With r2SCAN, we obtain for cubic ScRuNiIn [F-43m] (remark: without LO-TO splitting) a highest zone-center phonon frequency of 241 cm⁻¹.
With PET-MAD-S 1.6 (machine-learned potential), we obtain for trigonal Cd₆SSeTe₄ [P3m1] a volume of 32.3 Å³ per atom.